First-principles data

ZnNi2IrO6 in R3 was studied in r2SCAN+U (remark: without LO-TO splitting), where its ω_max(Γ) equals 687 1/cm.

RuGaSr4O8 in Cmmm was studied in r2SCAN (remark: without LO-TO splitting), where its ω_max(Γ) equals 788 1/cm.

Within r2SCAN, Ga2CaP2 in P6_3/mmc (remark: without LO-TO splitting) is found to have an ω_max(Γ) of 333 1/cm.

Bi2Ba5OS in P4/mmm was studied in r2SCAN+rVV10 (remark: has imaginary modes; without LO-TO splitting), where its ω_max(Γ) equals 256 1/cm.

Within r2SCAN+rVV10, hafnium selenite in R3 (remark: without LO-TO splitting) is found to have an ω_max(Γ) of 925 1/cm.

Zn2TeS in Cm was studied in r2SCAN (remark: without LO-TO splitting), where its ω_max(Γ) equals 305 1/cm.

Within r2SCAN+U, Li2VO9S2 in I4cm (remark: without LO-TO splitting) is found to have an ω_max(Γ) of 1312 1/cm.

Na3OsO6H2 in P2_1/m was studied in r2SCAN (remark: without LO-TO splitting), where its ω_max(Γ) equals 3580 1/cm.